Simulation summary

compound	symmetry	case	functional	remark	result
hydroxylated α-Al$_2$O$_3$(0001) surface with 15.3 bridging OH groups per nm²	-	band of the bend of OH bonded to two Al (the 3rd highest in wavenumber of 3 such; one mode per cell) at the reacting site after the step O-H* + O-Hf(OH)3* → (O)2Hf(OH)2* + H2O (earlier: HfCl4 binds at O-H and loses Cl as HCl, then H2O replaces the grafted group's Cl with OH, releasing HCl (three times)), 1.4 nm² cell	PBEsol	such values missed their lab check in r2SCAN+rVV10; the product may have lower forms; less sure, as it couples to atoms that were held	harmonic vibrational frequency 881 1/cm
IrSi	Pnma	P migration by the interstitial mechanism, at rest P takes a site of Si and pushes that atom out	PBEsol on rescaled r2SCAN geometries	not checked against measurements; the lowest interstitial has a host atom off its site, which may take a high barrier to reach; in the undisturbed crystal it would dissolve less, bind to vacancies more strongly and perhaps move faster; one hop wasn't confirmed by a DFT saddle, so a barrier may be higher	classical energy barrier to three-dimensional migration (no ZPE) 1.49 eV; activation energy for three-dimensional migration including r2SCAN zero-point energy 1.48 eV
hydroxylated α-cristobalite SiO$_2$(101) (single silanols, 4.9 OH/nm²)	-	reaction O-Sc(C5H5)2* + H2O → O-Sc(C5H5)(OH)* + CpH (co-reactant's ligand exchange; following O-H* + ScCp3 → O-Sc(C5H5)2* + CpH; the grafted Sc is bonded to one O and one OH of the surface), 1.63 nm² cell	HSE06-D3(BJ)//r2SCAN+rVV10	not checked against measurements	ΔE$_{rxn}$ (separated reactants → separated products) 0.26 eV; energy of reaction ΔE$_r$ at the most favourable site studied (reactants and products both separated) -0.46 eV; reaction energy from isolated reactants to adsorbed products (before desorption) -0.47 eV; E$_{des}$ of the gas-phase product 0.73 eV
Zr	P63/mmc	Bi migration by the vacancy mechanism, on Zr's site, paired with a vacancy of Zr	r2SCAN	this method missed its lab check on differences between solutes	Q with thermal equilibrium vacancies 2.76 eV; activation energy for diffusion with a frozen-in vacancy concentration 0.47 eV
interstitial H in amorphous In-Hf-Zn-O with an In:Hf:Zn atomic ratio of 3:1:2	-	charge -1, as a hydroxyl whose O is bonded to In at 2.16 Å, In at 2.30 Å, Hf at 2.32 Å, Zn at 2.43 Å, with the next O 1.51 Å from H	r2SCAN	a learned potential made the glass; this method's wavenumbers just missed their lab check	calculated harmonic O-H stretch frequency 2645 1/cm; O–H bond length 1.019 angstrom; Bader charge of H 0.62 e
gas-phase dissociative ionization e⁻ + SnCl3(OMe) → SnCl2(OMe)⁺ + Cl + 2 e⁻	-	-	CCSD(T)//ωB97X-D3(BJ)	not checked against measurements	minimum energy thermochemically required for the reaction at 0 K 11.90 eV
reaction Ir(MeCp)(chd)* → Ir(cyclo[C(CH2)CHCHCHCH])(chd)* + H* on Ir(111) precovered with 5.6 CO per nm²	-	1.61 nm² cell, chd: 1,3-cyclohexadiene	optB88-vdW//rev-vdW-DF2	the same calculation in rev-vdW-DF2 missed its lab check on clean surfaces' barriers; any barrier to entering the layer is left out	E$_{TS}$ relative to the gas-phase reactant -0.39 eV
clean GaN(10$\bar{1}$0) surface	-	ordered monolayer of the phosphonic acid C11H23O3P (R-PO(OH)2 → RPO3H* + H*, R = undec-10-enyl, H* on a surface anion), 2.43 molecules per nm², 2 per cell	rev-vdW-DF2	this kind of calculation missed its lab check; protons moved, so the layer isn't quite the equation's product	monolayer height, measured from the uncoated surface's highest atom to the molecules' highest atom with H omitted 8.5 angstrom